HSE run on FeCo5Ni2 (space group I4/mmm) finished: calculated E_gap = 0.00 eV